Simulation summary

[DFT-HSE06] TaNb3As4Se4 in C2, no. 5, at 5 GPa: density of states within about 0.4 eV of the Fermi energy = 0.397 states/eV per atom
[PET-OMat-S (machine-learned potential)] InGa6Sb7 in R3m, no. 160: bulk modulus K = 42 GPa
[r2SCAN+D3(BJ)] NO2 in P-1, at 4.5 GPa: bulk modulus K = 39 GPa; vs expt.: NO2 (ionic nitrosonium nitrate, orthorhombic, Pna21): bulk modulus = 42.3 GPa (298 K, Vinet fit, extrapolated to zero pressure, X-ray diffraction compression)
[DFT-PBEsol] Zn2Gd in Fd-3m, no. 227, -1% uniaxial strain along [110]: density of states within about 0.2 eV of the Fermi energy = 0.626 states/eV per atom, maximum local spin moment = 6.822 μ_B, E(ε) − E(0) = 0.698 meV atom⁻¹, uniaxial stress (tension positive) = -1.127 GPa
[DFT-HSE06] Mn2CoGe in P4/mmm, no. 123 (remark: doubtful: it relaxed to a cell whose proportions differ from the given one's by over 8%): lowest zone-center optical phonon frequency (negative if imaginary) = 145.7 1/cm
[DFT-PBEsol] Hg3PbS2Se2 in Cmm2, no. 35 (remark: doubtful): orientationally averaged effective hole mass (harmonic average) = 1.259 m_e
[DFT-PBEsol] Cu5Sn4 in I4/mmm, no. 139, on the lattice of Cu5Al4: density of states within about 0.2 eV of the Fermi energy = 0.306 states/eV per atom
[TPSSh] Nb2Rh2AlSb in I-42d, no. 122, on the lattice of Nb2Rh2InSb: computed minimum direct energy gap = 0.739 eV
[TPSSh] In2GaAlN4 in Imm2, no. 44: computed minimum direct energy gap = 1.260 eV
[MACE-MPA-0 (machine-learned potential)] Zn3CrO6 in R3, no. 146: lowest zone-center optical phonon frequency (negative if imaginary) = 103.1 1/cm
[rVV10] C5H8BrIN2OSe in P-1 (remark: doubtful): m_e* = 3.00 m_e
[PBEsol+DMFT] Hf2TiMoN2 in Amm2, no. 38: maximum dynamically screened moment of a d shell in the paramagnetic state = 0.110 μ_B, maximum instantaneous local moment of a d shell = 1.729 μ_B, quasiparticle mass enhancement = 1.105